First-principles data

According to MACE-MPA-0 (machine-learned potential), tetragonal U2Ir2Ga (space group P4/mbm, no. 127) has a formation energy of -0.49 eV/atom.
According to BEEF-vdW, a sheet of monoclinic ZrReS4 (space group C2/m, no. 12) (1 layer) (remark: doubtful: it includes the strain energy of another functional's geometry) has a formation energy of -0.88 eV/atom.
According to rev-vdW-DF2, BaAsF (space group C2/m) (remark: doubtful: it includes the strain energy of another functional's geometry) has a formation energy of -2.32 eV/atom.
At the DFT (r2SCAN) level, Rb4CaCdSn2 (space group C2/m) shows a formation energy of -0.25 eV/atom.